When the 193Ir Mössbauer spectrum of IrMn5V6 (space group Immm, No. 71) is calculated with DFT-r2SCAN, the Ir isomer shift δ (vs. Ir metal) is 2.29 mm/s. When the 193Ir Mössbauer spectrum of IrRuMg2P2 (space group Ibam, No. 72) is calculated with DFT-r2SCAN, the Ir isomer shift δ (vs. Ir metal) is -0.59 mm/s.